First-principles data

| Compound | Symmetry | System | Method | Remark | Result |
|---|---|---|---|---|---|
| tetradymite-type Sb2SeTe2 | - | substitutional Ti impurity at the Sb site, doped with 12.5% titanium | PBE0 | - | total magnetic moment per cell 1 μB; maximum atom-resolved spin moment 0.869 μB |
| ordered Sn0.2Ge0.8 | Imm2, orthorhombic | substitutional As impurity at the Ge site (site 5 of 5), doped with 12.5% arsenic | DFT-PBEsol | - | cell parameter a 4.359 Å; lattice parameter b 20.45 Å; c lattice constant 5.708 Å; ⟨d⟩ from the doped site to its 4 NNs 2.489 Å; ΔV/V (per-atom volumes) 1.375 % |
| C3 Nb1 Ta2 | P-3m1, trigonal | (10-10) slab, 10.9 Å thick film | rev-vdW-DF2 | - | computed bandgap 0.00 eV |
| Mo1 S4 Sn1 | Pmmn, orthorhombic | freestanding sheet, 1-layer slab | PBE+D3(BJ) | - | computed bandgap 0.00 eV |
| MnP-type NiSi | Pnma | Fe substituting for Ni, 25% Fe | vdW-DF-C09 | - | D(E) averaged from about 0.4 eV below to about 0.4 eV above E_F 0.322 states/eV per atom; spin polarization P close to the Fermi level 4.88 %; total magnetic moment per cell 0.447 μB; maximum atom-resolved spin moment 0.497 μB |
| ordered Sn0.5Ge0.5Se | Pmc2_1, orthorhombic | freestanding sheet, 1-layer slab | rev-vdW-DF2 | - | mean nearest-neighbour (NN) spacing 2.625 Å; thickness between the outermost atoms 2.703 Å; cell parameter a 4.090 Å; lattice parameter b 4.396 Å |
| Ba1 Pb3 | R-3m, rhombohedral | - | PET-OMAD-S (machine-learned potential) | - | average volume per atom 32.7 Å³ per atom |
| Ni1 Si2 Zr1 | Pmn2_1, orthorhombic | (010) slab, 11.4 Å thick film | MACE-MPA-0 (machine-learned potential) | - | γ_surf 1.96 J/m² |
| O6 Pb1 Sr1 Ti2 | I4mm, tetragonal | substitutional Ag impurity at the Pb site, 1 out of 4 | DFT-PBE | - | substitution energy 3.30 eV |
| C3 Hf2 Zr1 | P2/m, monoclinic | - | DFT-PBEsol | - | D(E) averaged from about 0.4 eV below to about 0.4 eV above E_F 0.146 states/eV per atom |
| Ag1 O4 Sr2 | I4/mmm, tetragonal | - | SevenNet-l3i5 (machine-learned potential) | - | elastic constant C44 36.72 GPa |
| Co1 Cu1 Te4 | P2_1/c, monoclinic | (001) slab, 9.5 Å thick film | DFT-PBEsol | - | D(E) averaged from about 0.2 eV below to about 0.2 eV above E_F 0.680 states/eV per atom |
| Hg1 Li2 Na1 | Fm-3m, cubic | - | DFT-r2SCAN | - | cell parameter a 6.832 Å; ρ 4.947 g/cm^3; mean nearest-neighbour (NN) spacing 2.958 Å; mean Hg–neighbor distance (8 nearest neighbors) 2.958 Å |
| Al4 Ga1 In1 P6 | Cm, monoclinic | - | DFT-PBEsol | - | hole effective mass m_h* harmonically averaged over directions 0.300 m_e; excess enthalpy over a mechanical mixture of Imm2 GaAl2P3 and Imm2 InAl2P3 3.584 meV/atom |
| C2 Si1 Zr1 | P6_3mc, hexagonal | - | DFT-PBEsol | doubtful | mean electronic dielectric constant ε_∞ 18.09 |
| zinc-blende MgSe | F-43m | (110) surface, 6.3 Å film | PBEsol+D3 | - | ionisation energy 6.04 eV |